compound & space group & case & functional & remark & result \\
\hline
palladium nickel boride (PdNi$_{3}$B$_{2}$) & No. 42 & (110) slab, 3.7 Å thin film & PBEsol & doubtful: the cells may differ in a second way, such as a distortion that only some of them made, so their differences needn't come from the stated change & density of states N(E) averaged over approximately E$_{F}$ ± 0.2 eV 0.709 states/eV per atom \\
YAgAl intermetallic & No. 189 & (10$\bar{1}$0) slab, 18.6 Å thin film & vdW-DF3-opt2 & - & density of states N(E) averaged over approximately E$_{F}$ ± 0.2 eV 0.718 states/eV per atom \\
In3Se & R-3m & - & vdW-DF3-opt1 & - & density of states N(E) averaged over approximately E$_{F}$ ± 0.2 eV 0.377 states/eV per atom; ⟨v$_{F}$⟩ 9.223 10⁵ m/s \\
cobalt germanide (Co$_{2}$Ge$_{3}$) & No. 15 & - & BEEF-vdW & - & density of states N(E) averaged over approximately E$_{F}$ ± 0.2 eV 0.481 states/eV per atom \\
ScZr7 & Immm & (100) surface, 7.8 Å film & N12 & - & density of states N(E) averaged over approximately E$_{F}$ ± 0.2 eV 1.414 states/eV per atom \\
YAuCuIn intermetallic & - & (110) thin film, roughly 10 Å in thickness, outermost Au sites occupied by Ag & HSE06 & - & density of states N(E) averaged over approximately E$_{F}$ ± 0.2 eV 0.494 states/eV per atom \\
lanthanum nickel copper silicide (LaNiCuSi$_{2}$) & No. 119 & - & AM05 & - & density of states N(E) averaged over approximately E$_{F}$ ± 0.2 eV 0.446 states/eV per atom \\
HfTa$_{5}$Mo$_{4}$ intermetallic & No. 123 & (101) slab, 12.6 Å thin film & r²SCAN+SOC & - & density of states N(E) averaged over approximately E$_{F}$ ± 0.2 eV 0.929 states/eV per atom \\
RuPt3 & - & (110) film, about 10 Å thick ({100} on the underlying cubic axes), with Pd for the outermost Pt & PBEsol & - & density of states N(E) averaged over approximately E$_{F}$ ± 0.2 eV 1.224 states/eV per atom; spin polarization near the Fermi level 6.41 %; maximum local spin moment 0.541 Bohr magnetons \\
tin germanide (SnGe$_{3}$) & No. 44 & (010) slab, H-passivated thin film, t = 13.7 Å & LDA & - & density of states N(E) averaged over approximately E$_{F}$ ± 0.2 eV 0.029 states/eV per atom \\
barium indium oxide (Ba$_{4}$In$_{2}$O) & No. 141 & (001) slab, 15.2 Å thin film & PBEsol & - & density of states N(E) averaged over approximately E$_{F}$ ± 0.2 eV 1.059 states/eV per atom \\
PtNbS$_{2}$Se$_{2}$ & No. 6 & two-dimensional crystal, number of layers: 1 & rVV10 & - & density of states N(E) averaged over approximately E$_{F}$ ± 0.2 eV 0.670 states/eV per atom \\
TiNbSi & P-62m & - & LDA & - & density of states N(E) averaged over approximately E$_{F}$ ± 0.2 eV 0.842 states/eV per atom \\
Fe$_{2}$Co$_{2}$Pd intermetallic & - & (101) thin film, thickness: approx. 11 Å, indexing: ordered cell & LDA & - & density of states N(E) averaged over approximately E$_{F}$ ± 0.2 eV 0.919 states/eV per atom; spin polarization near the Fermi level -48.10 %; maximum local spin moment 3.051 Bohr magnetons \\
Sc3GeS2 & Immm & (001) surface, 5.6 Å film & PBEsol & - & density of states N(E) averaged over approximately E$_{F}$ ± 0.2 eV 0.567 states/eV per atom \\
TaZn$_{8}$ intermetallic & No. 139 & - & r²SCAN+SOC & - & density of states N(E) averaged over approximately E$_{F}$ ± 0.2 eV 0.381 states/eV per atom \\
TiAuAl intermetallic & No. 187 & (11$\bar{2}$0) slab, 10.9 Å thin film & r²SCAN+SOC & - & density of states N(E) averaged over approximately E$_{F}$ ± 0.2 eV 0.957 states/eV per atom \\
lead telluride (PbTe$_{3}$) & No. 129 & (100) slab, 13.4 Å thin film & PBEsol & - & density of states N(E) averaged over approximately E$_{F}$ ± 0.2 eV 0.203 states/eV per atom \\
Ba$_{8}$Pt$_{3}$Pd$_{2}$ intermetallic & No. 12 & (110) slab, 7.6 Å thin film & BEEF-vdW & - & density of states N(E) averaged over approximately E$_{F}$ ± 0.2 eV 0.658 states/eV per atom \\
WMoIrAg intermetallic & - & (001) thin film, thickness: approx. 10 Å, indexing: ordered cell, substitution: Nb for outermost Mo & r2SCAN & - & density of states N(E) averaged over approximately E$_{F}$ ± 0.2 eV 0.659 states/eV per atom \\
Y$_{2}$RuNi intermetallic & No. 123 & (110) slab, 9.5 Å thin film & HSE06 & doubtful & density of states N(E) averaged over approximately E$_{F}$ ± 0.2 eV 0.593 states/eV per atom \\
HfZr$_{2}$ intermetallic & No. 191 & - & HISS & - & density of states N(E) averaged over approximately E$_{F}$ ± 0.2 eV 0.476 states/eV per atom; ⟨v$_{F}$⟩ 3.792 10⁵ m/s \\
BaPb$_{3}$ intermetallic & - & (0001) thin film, ca. 14 Å thick & r²SCAN+rVV10 & - & density of states N(E) averaged over approximately E$_{F}$ ± 0.2 eV 0.417 states/eV per atom \\
SrLa5In6 & Immm & (100) surface, 8.3 Å film & r²SCAN+SOC & - & density of states N(E) averaged over approximately E$_{F}$ ± 0.2 eV 0.952 states/eV per atom \\